According to r2SCAN meta-GGA, Be_{In} in chalcopyrite silver indium telluride (1 of 8 replaced) (remark: doubtful) has a ΔE_sub of 0.84 eV.

According to HSE06 hybrid DFT, Mo_{Ta} in TaFeSi (space group #62) (1 of 8 replaced) has a ΔE_sub of 0.68 eV.

At the r2SCAN+rVV10 level, In_{Zn} in Sr₂ZnTeO₆ (space group #12) (1 of 4 replaced) shows a ΔE_sub of 0.81 eV.

According to HSE06 hybrid DFT, Cl_{O} (6-fold site) in SrCu₂O₃ (space group #65) (1 of 18 replaced) has a ΔE_sub of 1.72 eV.